Calculated properties

crystal & symmetry & system & functional & remark & result \\
\hline
Ba$_2$Ga$_6$O$_{11}$ & Pnnm, no. 58 & Cl incorporated on the O sublattice (Cl$_{\mathrm{O}}$), at (0.06, 0.3, 0), Wyckoff 4g, synthesis conditions most conducive to this defect & r2SCAN with HSE06 band edges & further charges may be stable & ΔE$_f$(q = +1) with the Fermi energy at the VBM -1.15 eV \\
MgZn7O8 & Cm & interstitial Zn, in the growth that favours it most & r2SCAN with HSE06 band edges & further charges may be stable & ΔE$_f$(q = +1) with the Fermi energy at the VBM 0.75 eV \\
calcium nitride fluoride & Fd$\bar{3}$m, no. 227 & interstitial F (F$_{\mathrm{i}}$), at the chemical potential limit most favorable to the defect & r2SCAN with HSE06 band edges & - & ΔE$_f$(q = +2) with the Fermi energy at the VBM -0.04 eV; ΔE$_f$(q = 0) with the Fermi energy at the VBM 0.56 eV \\
TbBi$_2$O$_4$Br & P4/mmm, no. 123 & F incorporated on the O sublattice (F$_{\mathrm{O}}$), at the chemical potential limit most favorable to the defect & r2SCAN with HSE06 band edges & - & ΔE$_f$(q = 0) with the Fermi energy at the VBM 0.62 eV \\
BiSnSbO$_6$ & P$\bar{3}$1c, no. 163 & Sn-on-Sb antisite (Sn$_{\mathrm{Sb}}$), at the chemical potential limit most favorable to the defect & r2SCAN with HSE06 band edges & - & ΔE$_f$(q = -1) with the Fermi energy at the VBM 1.87 eV \\
Ba$_4$Nb$_2$TeO$_{12}$ & R3m, no. 160 & missing Nb atom (v$_{\mathrm{Nb}}$), Wyckoff position 3a at (0, 0, 0.29), chemical potentials most favourable to the defect & r2SCAN with HSE06 band edges & - & ΔE$_f$(q = +1) with the Fermi energy at the VBM 4.45 eV; ΔE$_f$(q = -1) with the Fermi energy at the VBM 6.92 eV; ΔE$_f$(q = -2) with the Fermi energy at the VBM 8.49 eV \\
MgCd$_3$O$_4$ & P$\bar{4}$3m, no. 215 & interstitial Cd (Cd$_{\mathrm{i}}$), at the chemical potential limit most favorable to the defect & r2SCAN with HSE06 band edges & further charges may be stable & ΔE$_f$(q = +2) with the Fermi energy at the VBM -2.56 eV; ΔE$_f$(q = +1) with the Fermi energy at the VBM -0.85 eV; ΔE$_f$(q = 0) with the Fermi energy at the VBM 0.95 eV \\
DyNbO4 & I41/a & interstitial Nb, in the growth that favours it most & r2SCAN with HSE06 band edges & - & ΔE$_f$(q = -1) with the Fermi energy at the VBM 8.09 eV \\
HgCdO$_2$ & R$\bar{3}$m, no. 166 & Ni incorporated on the Cd sublattice (Ni$_{\mathrm{Cd}}$), assuming phase equilibrium with the bulk decomposition products & r2SCAN with HSE06 band edges & - & ΔE$_f$(q = +2) with the Fermi energy at the VBM -0.92 eV; ΔE$_f$(q = +1) with the Fermi energy at the VBM -0.48 eV; ΔE$_f$(q = 0) with the Fermi energy at the VBM 0.47 eV \\
GeAs$_2$O$_4$ & P2$_1$/c, no. 14 & interstitial As (As$_{\mathrm{i}}$), at the chemical potential limit most favorable to the defect & r2SCAN with HSE06 band edges & further charges may be stable & ΔE$_f$(q = +2) with the Fermi energy at the VBM -0.19 eV \\
strontium cyanate & R3c, no. 161 & S incorporated on the N sublattice (S$_{\mathrm{N}}$), 18b lattice site, (x, y, z) = (0.02, 0.12, 0.64), host decomposition phases as chemical reservoirs & r2SCAN with HSE06 band edges & - & ΔE$_f$(q = +1) with the Fermi energy at the VBM 0.41 eV \\
Ruddlesden–Popper Ba$_3$Sn$_2$O$_7$ & - & Al incorporated on the Sn sublattice (Al$_{\mathrm{Sn}}$), at the chemical potential limit most favorable to the defect & r2SCAN with HSE06 band edges & further charges may be stable & ΔE$_f$(q = 0) with the Fermi energy at the VBM 1.80 eV \\
tetragonal YNbO4 & I41/a & W on Nb's site, in the growth that favours it most & r2SCAN with HSE06 band edges & - & ΔE$_f$(q = +1) with the Fermi energy at the VBM -3.65 eV; ΔE$_f$(q = 0) with the Fermi energy at the VBM 0.54 eV; ΔE$_f$(q = -1) with the Fermi energy at the VBM 5.60 eV \\
HfNb3O6 & R-3 & F on O's site, site 18f at 0.08 0.5 0.83, in the growth that favours it most & r2SCAN with HSE06 band edges & - & ΔE$_f$(q = +1) with the Fermi energy at the VBM -0.15 eV \\
barium zirconate & R$\bar{3}$c, no. 167 & interstitial Ba (Ba$_{\mathrm{i}}$), at the chemical potential limit most favorable to the defect & r2SCAN with HSE06 band edges & - & ΔE$_f$(q = +2) with the Fermi energy at the VBM -0.60 eV \\
AgZn2GaO4 & I-42m & Mg on Ga's site, in equilibrium with the phases into which the crystal would decompose & r2SCAN with HSE06 band edges & further charges may be stable & ΔE$_f$(q = 0) with the Fermi energy at the VBM 1.23 eV \\